r2SCAN+rVV10 run on individual Nb atom on an uncovered MgO(100) substrate finished: nearest O neighbor distance at the minimum-energy binding site = 2.21 Å, vertical distance above the outermost atom of the clean surface, at the minimum-energy site = 2.29 Å, Bader charge at the most stable site = -0.03 e, magnitude of the Hirshfeld atomic spin population N↑ − N↓ of the adatom at the minimum-energy site = 4.29 μB
r2SCAN on r2SCAN+rVV10 geometries run on amorphous SiO2 with a surface Si-CH3 density of 4.1 nm⁻², N atom (in NH; bonded to H, and to C and Si of the surface) of reacted atomic N (turned into CH3N (with CH3 from the slab, on Si)), 0.69 nm⁻² coverage (remark: one small patch, and a learned potential made the glass; other products may be lower) finished: Q_Bader of N (ground state) = -1.62 e, Bader charge on N in the core-hole state, including the charge of the hole = -1.39 e, local spin magnetic moment on N in the ground state = 0.11 μB, N local magnetic moment (spin part, with core hole) = 0.06 μB, extra electrons in the adsorbate's Bader volumes with the core hole relative to the ground state (overestimate of charge transfer) = 0.49
RPBE//rev-vdW-DF2 run on Si3H8(ads) → SiH3SiH2(ads) + SiH3(ads) on Si-terminated WSi2(112) (tetragonal phase) precovered with 6.4×10¹⁴ Br atoms/cm², surface cell area 1.24 nm² (remark: the layer has a lower arrangement that the search missed; the surface itself rearranges; the layer rearranges into a higher form than its reference, and a lower one may exist; DFT didn't follow the whole path) finished: transition-state energy referenced to the vapour-phase reactant = 3.28 eV, ETS(covered) − ETS(clean), both relative to the gas phase = 2.27 eV
rev-vdW-DF2 run on solid Al2(hmds)2(Me)2(NH2)2, molecular solid, P21/c, 2 f.u. per primitive cell, assumed isostructural with the gallium analogue finished: d_avg(Al–N) = 1.924 Å, d_avg(Al–C) = 1.978 Å, minimum intermolecular H–H distance = 2.13 Å, shortest intermolecular d(C···H) = 2.79 Å, minimum intermolecular C–C distance = 3.79 Å
r2SCAN with a full core hole run on amorphous indium zinc oxide with an atomic In:Zn ratio of 1:5, O atom (neighbours Zn at 1.92 Å (which has 5 O), Zn at 1.93 Å (4 O), Zn at 1.95 Å (4 O), Zn at 2.06 Å (5 O)), melt-quench model no. 1, without defects, 1 eV smearing, energy calibration from the experimental ZnO peak position (remark: not checked against measurements; a learned potential made the glass) finished: maximum cross-section σ_max of the 1st of 3 O K-edge absorption peaks = 1.13 Mb, peak absorption cross section at the oxygen K edge (2nd peak out of 3) = 0.75 Mb, maximum cross-section of the 3rd of 3 peaks in the O K-edge absorption spectrum = 0.45 Mb
harmonic transition-state theory on optB88-vdW//rev-vdW-DF2 run on the reaction RhCl(PF3)2* → Rh(PF3)2* + Cl* on Rh(111) precovered with 10.2 O per nm², 1.57 nm² cell (remark: the same calculation in rev-vdW-DF2 missed its lab check on clean surfaces' barriers; the barrier may be too high, as the path starts above the reactants' lowest state; may be too fast, as any rise to the separated fragments isn't counted) finished: log10 k_fwd (s⁻¹) at 200 °C = 4.4, log10 k_fwd (s⁻¹) at 300 °C = 5.9, log10 k_fwd (s⁻¹) at 400 °C = 7.0, log10(sr) at 300 °C, with sr the reactive sticking coefficient without blocking by the layer = 0.0
HSE06 on r2SCAN geometries run on a-InGaZnO (In:Ga:Zn = 2:1:2), O atom (bonded to 1 In and 3 Zn; 3.49 Å from the defect) at an O vacancy holding two H (charge +2; as one H on metal and a hydroxyl; the missing O was bonded to 3 In and 1 Zn; nearest metals Zn at 1.9 Å, In at 2.1 Å, In at 2.2 Å, Ga at 3.7 Å and In at 3.8 Å) (remark: such values missed their lab check; a learned potential made the glass) finished: ¹⁷O quadrupole coupling constant (C_Q) = -1.76 MHz
hybrid DFT (HSE06) run on zircon-type HfSiO4, Fe dopant on a Hf site (Fe(Hf)), lowest formation energy configuration for each q (remark: the supercell may bias an open shell's anisotropy; not checked against measurements) finished: formation energy change ΔE_form at the VBM for defect charge -2 and a -1.5% hydrostatic change in cell volume = 92 meV, formation energy change ΔE_form at the VBM for defect charge -2 and a +1.5% hydrostatic change in cell volume = -110 meV, change in defect formation energy at -2% biaxial strain in the (001) plane for charge state -2, with the Fermi level at the VBM = 46 meV, change in defect formation energy at +2% biaxial strain in the (001) plane for charge state -2, with the Fermi level at the VBM = -172 meV, formation energy at -1% strain under [100] uniaxial stress relative to the unstrained crystal, charge state -2, energetically most favourable orientation, Fermi level at the valence band maximum = 15 meV, formation energy at +1% strain under [100] uniaxial stress relative to the unstrained crystal, charge state -2, energetically most favourable orientation, Fermi level at the valence band maximum = -34 meV